* MgHf3N (Pm-3m, #221): DFT (r2SCAN) theoretical band gap 0.00 eV
* zinc blende gallium nitride, at 12 GPa: WC theoretical band gap 1.94 eV; vs measured: GaN (zinc-blende, F-43m) at ambient pressure: band gap 3.27 eV (approximate value)
* ScYTa2O8 (P2): DFT (PBEsol) theoretical band gap 4.19 eV
* LiHg2AlSe4 (I-4, #82), +3% (110) biaxial strain, out-of-plane dimension fixed: LC-ωPBE+SOC theoretical band gap 5.87 eV
* Ca3Zn3S4Te2 (P3m1): TASK theoretical band gap 1.39 eV
* Li3Au (Fm-3m): WC theoretical band gap 0.00 eV
* Rb2K2Au4SeS3 (Imm2, #44): DFT (LDA) theoretical band gap 1.74 eV
* Ag4Cl3Br (I-42m, #121), ε_[001] = -0.75%, uniaxial: hybrid DFT (HSE06) theoretical band gap 2.63 eV
* K2AgOI (P4/mmm, #123): HSE12s theoretical band gap 2.51 eV
* InAl3P3As (Pmm2, #25): LDA+SOC theoretical band gap 1.24 eV
* CsNaOsO4 (I-4, #82), -1.5% (100) biaxial strain, out-of-plane dimension fixed: hybrid DFT (HSE06) theoretical band gap 2.56 eV
* ScGaAlN3 (I4mm, #107), at 7.5 GPa: DFT (r2SCAN) theoretical band gap 1.18 eV
* ScNi4Cd (F-43m, #216): HISS theoretical band gap 0.00 eV
* AuAlS2 (I-42d): TPSSh theoretical band gap 1.64 eV
* MgCd3Te4 (C2/m, #12): DFT (LDA) theoretical band gap 0.00 eV
* Y2PdZnAl4 (Amm2): HSEsol theoretical band gap 0.00 eV